First-principles data

1. CaAl₂As₂O₇ (space group R32), at 300 K: r2SCAN frequency at 50% cumulative lattice thermal conductivity 67 cm^-1, frequency at 90% cumulative lattice thermal conductivity 151 cm^-1
2. Ba₅Ru₂O₁₀ (space group C222₁), at 300 K: r2SCAN frequency at 50% cumulative lattice thermal conductivity 39 cm^-1, frequency at 90% cumulative lattice thermal conductivity 389 cm^-1
3. AgSi₂BO₆ (space group C2/c), at 600 K: r2SCAN frequency at 50% cumulative lattice thermal conductivity 203 cm^-1, frequency at 90% cumulative lattice thermal conductivity 636 cm^-1
4. AgZnGaS3 (space group Cm), at 300 K: r2SCAN frequency at 50% cumulative lattice thermal conductivity 28 cm^-1, frequency at 90% cumulative lattice thermal conductivity 107 cm^-1
5. YSc5N6 (space group C2/m), at 300 K: r2SCAN frequency at 50% cumulative lattice thermal conductivity 100 cm^-1, frequency at 90% cumulative lattice thermal conductivity 305 cm^-1
6. ilmenite NaBiO3 (space group R-3), at 300 K: r2SCAN frequency at 50% cumulative lattice thermal conductivity 52 cm^-1, frequency at 90% cumulative lattice thermal conductivity 160 cm^-1
7. BaZn2As2 (space group P-3m1), at 300 K: r2SCAN frequency at 50% cumulative lattice thermal conductivity 43 cm^-1, frequency at 90% cumulative lattice thermal conductivity 96 cm^-1
8. Ca₂(BO₃)Cl (space group P2₁/c), at 300 K: r2SCAN frequency at 50% cumulative lattice thermal conductivity 70 cm^-1, frequency at 90% cumulative lattice thermal conductivity 176 cm^-1
9. Nb₂Co₂GaBi (space group I4̄2d), at 300 K: r2SCAN frequency at 50% cumulative lattice thermal conductivity 69 cm^-1, frequency at 90% cumulative lattice thermal conductivity 164 cm^-1
10. Sr2TiIrO6 (space group C2/m), at 300 K: r2SCAN frequency at 50% cumulative lattice thermal conductivity 90 cm^-1, frequency at 90% cumulative lattice thermal conductivity 258 cm^-1
11. β-Y2NCl3 (space group C2/m), at 600 K: r2SCAN frequency at 50% cumulative lattice thermal conductivity 54 cm^-1, frequency at 90% cumulative lattice thermal conductivity 176 cm^-1
12. PdSO4 (space group C2/c), at 600 K: r2SCAN frequency at 50% cumulative lattice thermal conductivity 46 cm^-1, frequency at 90% cumulative lattice thermal conductivity 162 cm^-1